{"compound": "CuRhSiS4", "space_group": "Imma", "system": "Pb substituting for Rh, 1 in 4", "method": "PET-OMAD-S+D3(BJ) (machine-learned potential)", "substitution energy [eV]": 2.3}
{"compound": "La3Au2Ag3", "space_group": "P31m", "system": "Li substituting for Au, 1 in 6", "method": "PBEsol", "substitution energy [eV]": 1.7}